Calculated properties

Crystal  Space group  System  Method  Remark  Result
gaseous CuBr2  -  name: copper dibromide  binary-encounter-Bethe (BEB) theory on G0W0 levels//ωB97X-D3(BJ)  not checked against measurements  electron-impact total ionization cross section (TICS) at 12 eV 0.444 Å²; electron-impact total ionization cross section (TICS) at 15 eV 2.26 Å²; electron-impact total ionization cross section (TICS) at 20 eV 4.89 Å²; electron-impact total ionization cross section (TICS) at 30 eV 8.14 Å²; electron-impact total ionization cross section (TICS) at 50 eV 10.7 Å²; electron-impact total ionization cross section (TICS) at 70 eV 11.1 Å²
wurtzite GaN  -  Sn_Ga–V_Ga complex, charge 0, spin 1, about Cs symmetry, nucleus: Ga with 4 N at 1.93 to 1.95 Å, 1.93 Å from the atom with the most spin, mean of 2 alike  PBEsol on HSE06 geometries  -  CQ(⁶⁹Ga) 10.7 MHz; spin-up minus spin-down electron count in the atom's Voronoi cell -0.001 electrons
surface reaction Al(N(CH₃)₂)3* -> Al(N(CH₃)₂)2* + N(CH₃)₂* on RuAl(100) with Al termination, precovered with 16.1 O per nm²  -  1.61 nm² cell  rev-vdW-DF2  this method missed its lab check on clean surfaces' barriers; the surface itself rearranges; counts from the reactant's rearranged layer; the top may be too high, as its layer is in a higher form than the reactant's; may include a further rebuilding of the surface; any barrier to entering the layer is left out; only an estimate, as no saddle converged  energy of the activated complex relative to the reactant in the gas phase -1.70 eV
Si3≡Si• dangling bond near the HfSiO₄/Si(001) interface  -  0.5 Å into the Si from interface 2, the lower (001) face of Si against HfSiO4, total charge 0, reaction: Si• + HF → Si-F + H  LC-ωPBE  one path at one site in one model; the released atom ends up bonded, not free; not checked against measurements  Ea (forward) 1.66 eV; backward barrier 1.87 eV; EFS − EIS -0.21 eV
the aqueous cleavage of the Si-N bond of Si(SiH3)2(NH2)-NHSiH3 (a cluster model of silicon-rich nitride) by HF2⁻  -  3 further explicit waters, etchant at 1 mol/L, associative path  ωB97M-V/C-PCM//B3LYP-D4  this method missed its lab check; the change with temperature is unreliable; probably overstates the barrier, as another protonated group would leave first; ωB97M-V's Si-N barriers are far below those from measured etch rates  log10(k_Eyring/s⁻¹) per bond at 80 °C with 1 mol/L etchant 4.7
Ag at the Σ13 (431)[-111] symmetric tilt grain boundary in bcc Mo  -  0.99 solute atoms per nm²  PBEsol  the same calculation in r2SCAN missed its lab check  segregation energy at the most favorable segregation site, referenced to the lowest-energy bulk Mo site (negative means segregation is favorable) -0.68 eV
interstitial Si near the interface of SiO2 on Si(001) (model 3)  -  5.4 Å into the Si from interface 1, bonded to 4 Si at charge +2, bonded to 4 Si at charge -1  HISS  one site in one model; one charge is only metastable; the defect moves or rebonds away from this site; the same calculation in HSE06 missed its lab check  Et − Ev (0/-1), Si 1.49 eV
C  No. 227  Na_C, charge -1, spin 1, about C2v symmetry, nucleus: C with 4 C at 1.47 to 1.55 Å, 1.47 Å from the atom with the most spin, mean of 6 alike  HSE06  -  isotropic HFCC for ¹³C -12.1 MHz; ¹³C anisotropic hyperfine parameter b (A∥ = a + 2b) -0.58 MHz; spin-up minus spin-down electron count in the atom's Voronoi cell -0.004 electrons; s-orbital spin population in the atom's PAW sphere -0.004 electrons; p-orbital spin population in the atom's PAW sphere -0.014 electrons
amorphous In-Ga-O with In:Ga = 1:2  -  O atom (bonded to 2 In and 2 Ga; to 1 In and 2 Ga without the defect; 2.58 Å from the defect) at an O vacancy holding one H (charge +1; as H on metal; the missing O was bonded to 1 In and 3 Ga; nearest metals Ga at 1.9 Å, Ga at 1.9 Å, Ga at 2.2 Å, In at 2.3 Å and Ga at 3.4 Å)  r²SCAN  not checked against measurements; a learned potential made the glass; without the cell's charged background, about 0.2 eV higher per unit of positive charge; with the core hole its sign may differ  initial-state contribution to the O 1s binding energy shift from the average over O atoms in the defect-free film 0.02 eV; initial-state O 1s core-level shift (CLS) from the same atom's binding energy in the pristine structure 0.56 eV
Al(CH₃CH(CH₂)CH₃)3Cl on Al-terminated NiAl(100)  -  -  RPBE//rev-vdW-DF2  the same calculation in rev-vdW-DF2 missed its lab check  reaction energy to form it from solid aluminum and gaseous CH₄, HCl and H₂ 8.21 eV
monoclinic ZrO₂  -  Pb_Zr, net spin 1 μB at charge +1 and 0 μB at charge 0  HISS + one-dimensional multiphonon theory with HSE06 coupling  the host also self-traps holes; from an extrapolated curve; near or past the s-wave limit, so it only shows fast capture; such values missed their lab check badly, and real capture can be far faster  direct MPE hole capture cross section at 300 K (initial charge 0) 2.1e-14 cm²
monoclinic Ga₂O₃  -  Li_Ga–Zn_Ga complex, in its lowest form at each charge  DD-r2SCAN  the pair may not be bound; not checked against measurements  relaxation volume for q = -2, EF at the VBM 6.2 Å3; defect relaxation volume in charge state -2 at EF = E_CBM -8.2 Å3